compound & symmetry & case & method & remark & result \\
\hline
ScZrSi & P4/nmm & (1 0 0) slab, d_slab = 16.0 Å & r²SCAN & - & surface energy 1.64 J/m^2 \\
La2Pd3ZnGe4 & P-4m2 & V_Pd⁰ defect (4-fold site), supercell of 30 atoms & GGA-PBEsol & - & average DOS within approximately ±0.4 eV of the Fermi level 0.430 states/eV per atom \\
BaGa4O7 & Pmn21 & Pb_Ga defect (site 2 of 2), 1 out of 16 & mBEEF & - & net magnetic moment of the simulation cell (spin only) 1 μ_B; max. atomic spin moment ms 0.305 μ_B \\
RbZnI3 & C2/m & - & r²SCAN & - & hole effective mass (harmonic mean over directions) 0.930 m_0 \\
Tl5F3Br2 & C2/m & (010) surface, 8.6 Å film & HSE & - & calculated lowest direct band-gap energy E_dir 3.739 eV \\
VNbW2O10 & P4mm & neutral V-on-W antisite, 28-atom cell & PBEsol+DMFT & - & maximum long-time d-shell magnetic moment in the paramagnetic phase 0.881 μ_B; instantaneous d-shell moment (maximum over sites) 1.618 μ_B \\
IrPt2B2 & C2/m & (0 0 1) slab, d_slab = 10.8 Å & PET-OMat-S (machine-learned potential) & - & surface energy 1.43 J/m^2 \\
Zr2PtGe2 & P4/mbm & Pt_Ge⁰ defect, 30-atom supercell, referenced to the pure elements & vdW-DF2 & doubtful: it includes the strain energy of another functional's geometry & E_f -0.77 eV \\
Pd3Ni7 & C2/m & (1 0 0) slab, d_slab = 6.4 Å & HSE & doubtful: the cells may be in different spin or electronic states, so their differences needn't come from the stated change & average DOS within approximately ±0.2 eV of the Fermi level 0.245 states/eV per atom; near-EF spin polarization -2.44 %; max. atomic spin moment ms 1.218 μ_B \\
TaAlB & Cmcm & (0 0 1) slab, d_slab = 4.6 Å & r²SCAN & doubtful & average DOS within approximately ±0.2 eV of the Fermi level 0.366 states/eV per atom \\
In4N2PAs & P3m1 & neutral N-on-P antisite, 32-atom cell, from the pure elements & r²SCAN & - & E_f 0.48 eV \\
ScInS2 & R-3m & Zn_In defect, 1 out of 7 & GGA-PBEsol & doubtful: the cell's symmetry or starting geometry may have kept it from a lower structure & ΔE_sub 1.13 eV \\
HfTiNi2GaBi & Fdd2 & - & HSE & - & mean separation ⟨d⟩ between titanium and its 10 closest neighbors 2.792 Å \\
Mn4Co5Ni & P4/mmm & - & vdW-DF2 & - & average DOS within approximately ±0.4 eV of the Fermi level 1.152 states/eV per atom; near-EF spin polarization 5.07 %; max. atomic spin moment ms 3.039 μ_B \\
LuScO3 & Pnma & (1 0 0) slab, d_slab = 11.3 Å & r2SCAN+rVV10 & - & ionization energy 6.15 eV \\
Nb4CuSi & P4/mcc & Ag_Cu defect, 1 out of 8 & HSE & - & ΔE_sub 1.25 eV \\
YSc2Cu & Cmcm & (110) surface, 8.5 Å film & HSE & doubtful: it includes the strain energy of another functional's geometry & surface energy 1.45 J/m^2 \\
ordered Mg0.25Cd0.5Zn0.25Se & P-42m & - & DSH & - & calculated widest band gap in the vicinity of the Fermi level 2.669 eV; calculated E_LUMO − E_HOMO 2.669 eV \\
Ca2Pt4GaSi3 & C222 & In_Si defect (5-fold site), 1 out of 9 & GGA-PBEsol & - & average DOS within approximately ±0.4 eV of the Fermi level 0.430 states/eV per atom \\
cubic perovskite RbCaH3 & - & Sr_Ca defect, 1 out of 8 & LAK & doubtful: it includes the strain energy of another functional's geometry & ΔE_sub 0.36 eV \\
Mg2Cd5STe6 & Cm & V_Cd⁰ defect (site 5 of 5), supercell of 28 atoms & r²SCAN & - & average displacement of first-nearest-neighbor atoms away from the defect site -0.109 Å; max. displacement of host atoms 0.306 Å \\
α-V2O5 & Pmmn & Mn_V defect, 12.5% Mn-doped & r²SCAN & - & net magnetic moment of the simulation cell (spin only) 2 μ_B; max. atomic spin moment ms 1.613 μ_B \\
Y5Ir3 & P63/mcm & Ca substituting for Y (14-fold site), 1 in 20 & r²SCAN & - & ΔE_sub 0.64 eV \\
Sr2MnTe2F2 & P-4m2 & Sr_Mn⁰ defect, supercell of 28 atoms & r²SCAN & - & average displacement of first-nearest-neighbor atoms away from the defect site 0.289 Å; max. displacement of host atoms 0.322 Å \\